Simulation summary

pristine Ru(0001), reaction Ru(acac)2(CO)2 → Ru(acac)2(CO)* + CO* (Ru(acac)2(CO)2 = bis(acetylacetonato)dicarbonylruthenium), cell footprint 1.57 nm² / r2SCAN+rVV10 (remark: not checked against measurements) / energy of the adsorbed products relative to the separated reactants, with surface annealing -4.27 eV